scheelite-type NaTcO4 (I41/a) | DD-r2SCANH with spin-orbit coupling | DD-r2SCANH minimum direct gap minus fundamental gap 0.00 eV
D022 NbAl3 (I4/mmm) | r2SCAN | E$_{form}$ -0.48 eV per atom
NaCaCuO$_{2}$ (sodium calcium copper oxide) (I4mm) | LAK | volume 14.2 Å³ per atom
NiLaGeN (P4/nmm) | r2SCAN | E$_{form}$ -0.97 eV per atom
LiFeSe$_{2}$ (lithium iron selenide) (I$\bar{4}$2d) | r2SCAN | m$_{h}$* along the heaviest direction 1.15 m_0 | vertical energy spacing from the valence band edge to the next band below 0.21 eV | smallest vertical gap to the next band up among states near the conduction band edge 0.18 eV | minimum VB1–VB2 splitting over states near the VBM 0.12 eV
NaSiB$_{3}$ (R$\bar{3}$m) | r2SCAN | calculated density 2.35 g/cm³ | energy relative to competing phases -63 meV atom⁻¹ | E$_{coh}$ 5.02 eV per atom
Na$_{2}$Li$_{2}$CaP$_{2}$ (sodium lithium calcium phosphide) (R$\bar{3}$m) | r2SCAN+rVV10 | calculated Kane energy at the minimum direct band gap 2.31 eV | calculated optical absorption edge minus bandgap 0.52 eV
Sr3PbS4 (I4/mmm) | r2SCAN | calculated density 4.54 g/cm³ | energy relative to competing phases -1 meV atom⁻¹ | E$_{coh}$ 4.52 eV per atom
LiMgN (Pnma) | r2SCAN+rVV10 | net magnetic moment μ 0.00 μB/atom
KPd3Si2 (P6/mmm) | r2SCAN | volume 18.1 Å³ per atom
CsRh$_{2}$BiAs (cesium rhodium bismuth arsenide) (P4/nmm) | r2SCAN | volume 26.7 Å³ per atom
CsCdNbTe$_{4}$ (cesium cadmium niobium telluride) (I$\bar{4}$) | r2SCAN | calculated density 4.94 g/cm³ | energy relative to competing phases 48 meV atom⁻¹ | E$_{coh}$ 3.15 eV per atom